Simulation summary

| Crystal | Symmetry | Case | Method | Remark | Result |
|---|---|---|---|---|---|
| the gas-phase dissociative electron attachment e⁻ + AlMe2Cl → AlMeCl + CH3⁻ | - | - | B2GP-PLYP-D3(BJ)//ωB97X-D3(BJ) | not checked against measurements | reaction threshold energy from thermochemistry at 0 K 3.51 eV |
| slab model of the orthorhombic Pca21 HfO2 (100) surface (free-standing, 6 cation layers) | - | polar axis along c, 1 HF adsorbed on each surface per 25 Å² cell | one-shot HSE06 on r2SCAN+rVV10 orbitals and geometries | not checked against measurements; sensitive to the arrangement of H | ionization energy shift with respect to the bare film (referenced to the bulk band edge, average of both faces) 0.03 eV |
| atomic nitrogen overlayer on the silicon-terminated (021) face of C49-TiSi2 (unit cell with a < c < b) | - | A = 1.36 nm² | optB88-vdW//rev-vdW-DF2 | not checked against measurements; the surface itself rearranges; lies above a mixture of thinner and denser layers in rev-vdW-DF2; may be far too high, as forms that rebuild the surface were set aside | average formation energy per adsorbate with respect to N2 gas, 11.8 adsorbates/nm² -0.96 eV; average formation energy per adsorbate with respect to N2 gas, 14.7 adsorbates/nm² -0.98 eV |
| amorphous InGaZnO4 of low density (4.75 g/cm³) | - | O atom (bonded to 3 In and 1 Zn; 3.19 Å from the defect) at interstitial H (charge -1; as a hydroxyl; nearest metals In at 2.7 Å, In at 2.8 Å, In at 2.8 Å, Ga at 2.8 Å and Ga at 2.9 Å) | DFT (r2SCAN) | not checked against measurements; a learned potential made the glass; it may ionize in a larger cell; metals trap two of the electrons, and in HSE06 such forms are almost never as stable as charge +1; includes a lasting rearrangement of the glass; without the cell's charged background, about 0.2 eV higher per unit of positive charge; with the core hole its sign may differ | initial-state oxygen 1s core-electron binding energy minus its mean value in the film without defects 0.29 eV; O 1s binding energy shift in the initial-state approximation, relative to the same atom without the defect 0.18 eV |
| amorphous oxide with a metal composition of In:Ga:Zn = 4:2:3 | - | O atom (bonded to 4 In at 2.11 to 2.42 Å), defect-free, melt-quenched sample 6 | r2SCAN with semicore states | such values missed their lab check; a learned potential made the glass | ¹⁷O quadrupolar coupling constant C_Q -2.68 MHz |
| dried amorphous SiO2 substrate with exposed, strained silicon sites and 1.4 × 10¹⁴ free OH groups per cm² | - | surface Si atom (bonded to 4 O, and to O of the adsorbate; 1.0 Å below the adsorbate-free surface's top heavy atom; one of 2 alike) beside intact adsorbed Si(nPr)(OMe)3, adsorption density 0.69 nm⁻² | r2SCAN on r2SCAN+rVV10 geometries | one small patch, and a learned potential made the glass; the surface is metastable, as it has a lower form | Si Bader charge (ground state) 3.23 e; atoms-in-molecules (AIM) charge on Si with the core vacancy present and its charge counted 3.36 e; difference between the highest and lowest initial-state Si 2p3/2 shifts of like atoms 0.13 eV |
| amorphous oxide with a metal composition of In:Ga:Zn = 2:1:1 | - | Zn atom (bonded to 4 O; 3.62 Å from the defect) at an O vacancy holding one H (charge +1; as H on metal; the missing O was bonded to 1 In, 1 Ga and 1 Zn; nearest metals Zn at 1.7 Å, In at 2.1 Å, Ga at 2.5 Å, Ga at 3.0 Å and Zn at 3.6 Å) | DFT (r2SCAN) | not checked against measurements; a learned potential made the glass; includes a lasting rearrangement of the glass; without the cell's charged background, about 0.2 eV higher per unit of positive charge; with the core hole its sign may differ | initial-state zinc 1s core-electron binding energy minus its mean value in the film without defects 0.38 eV; Zn 1s binding energy shift in the initial-state approximation, relative to the same atom without the defect 0.55 eV |
| an isolated pair of neutral V and Pb atoms | - | lowest electronic state found, relative to the separate atoms | scalar-relativistic CCSD(T) | not checked against measurements; lacks spin-orbit coupling, which matters here | potential energy of interaction with the atoms 1 Å apart 190.8 eV; potential energy of interaction with the atoms 1.1 Å apart 127.6 eV; potential energy of interaction with the atoms 1.2 Å apart 86.12 eV; potential energy of interaction with the atoms 1.3 Å apart 57.53 eV; potential energy of interaction with the atoms 1.4 Å apart 38.12 eV; potential energy of interaction with the atoms 1.5 Å apart 25.19 eV |
| P42/nmc tetragonal Hf0.5Zr0.5O2, Ba on 9.38% of cation sites, compensating O vacancies on 4.69% of O sites | - | σ = 0, single SQS configuration, Zr15Hf14Ba3O61 | DFT (r2SCAN) | not checked against measurements; the tetragonal cell is distorted, and is tetragonal only on average | smallest of the three pseudocubic lattice parameters 5.171 angstrom; bpc (apc ≤ bpc ≤ cpc) 5.185 angstrom; length of the longest pseudocubic cell edge 5.213 angstrom |
| carbon (C) | Fd-3m | Al–O complex (Al_{C}–O_{C}), charge -1, atom: Al with 1 O at 1.67 Å and 4 C at 1.79 to 2.23 Å, part of the defect | PBEsol ΔSCF on r2SCAN geometries | such values missed their lab check, which had only other elements | Al 2p core-level shift with respect to Al_C in the -1 charge state 1.01 eV |
| alpha-titanium carbosilicide | - | monocrystalline with (0001) top facet, current flow in the plane of that facet and normal to [11-20], zero surface specularity | r2SCAN + a Boltzmann size-effect model | not checked against measurements; its bulk resistivity comes from a calculation that missed its lab check | 295 K resistivity of a 5 nm-thick film 26.3 μΩ cm; 295 K resistivity of a 10 nm-thick film 21.8 μΩ cm; 295 K resistivity of a 20 nm-thick film 19.5 μΩ cm |
| bare (110) face of tungsten | - | reaction Ru(tmm)(CO)3 → C7H5O3Ru* + H* (by C-H scission; Ru(tmm)(CO)3 = tricarbonyl(trimethylenemethane)ruthenium) at a full inhibitor layer of (dimethylamino)trimethylsilane (bound by SiMe3(NMe2) → SiC5H14N* + ½ H2; 2.0 per nm²), 1.48 nm² surface unit cell, gas-phase pressure of 10 Pa | transition-state theory on optB88-vdW//r2SCAN+rVV10 | not checked against measurements; assumes that the H is carried off; with estimated vibrations | log10 of the net rate per site in s⁻¹ at 150 °C, ignoring competing reactions -9.0; log10 of the net rate per site in s⁻¹ at 250 °C, ignoring competing reactions -7.9; log10 of the net rate per site in s⁻¹ at 350 °C, ignoring competing reactions -7.1 |
| Li2PdSb | F-43m | - | PBEsol + Boltzmann transport with electron-phonon scattering | the same calculation in r2SCAN missed its lab check on Hall coefficients for a constant mean free path | initial slope dρ_H/dB of the ordinary Hall resistivity at 295 K (negative if electron-like) 2.37 ×10⁻¹⁰ m³/C; 295 K carrier Hall mobility (phonon scattering only) 18 cm²/(V s) |
| amorphous oxide with a metal composition of In:Ga:Zn = 1:4:1 | - | O atom (bonded to 1 In and 2 Ga at 1.83 to 2.15 Å), defect-free, melt-quenched sample 2 | LAK on r2SCAN geometries | such values missed their lab check; a learned potential made the glass | ¹⁷O quadrupolar coupling constant C_Q 4.47 MHz |
| unpassivated silicon (100) in the p(2×2) tilted-dimer structure | - | surface Si atom (bonded to 3 Si, and to N of the adsorbate; 0.2 Å below the adsorbate-free surface's top heavy atom) beside the adsorbed product of the step SiMe3(NMe2) → SiMe3* + NMe2*, adsorption density 0.85 nm⁻² | PBEsol ΔSCF on r2SCAN+rVV10 geometries | its lab check passed, but had no case like this; the product may have lower forms | Si 2p3/2 binding energy (referenced to the vacuum level of the adsorbate-free surface, calibrated to one measured line) 104.73 eV; Si 2p3/2 BE shift from the substrate signal 0.39 eV |
| amorphous oxide with a metal composition of In:Ga:Zn = 2:1:2 | - | O atom (neighbours Ga at 1.85 Å (which has 3 O), In at 2.09 Å (4 O), In at 2.10 Å (6 O); 2.98 Å from the defect) at an O vacancy (charge +1; the missing O was bonded to 1 In, 1 Ga and 1 Zn; nearest metals Ga at 1.9 Å, Zn at 2.1 Å, Zn at 2.6 Å, In at 3.0 Å and Ga at 3.7 Å) | HSE06 on r2SCAN geometries | a learned potential made the glass; this form is never the stable one in HSE06 | s-orbital spin population in the atom's PAW sphere 0.007 electrons; p-electron spin moment of the atom within its PAW sphere 0.054 electrons |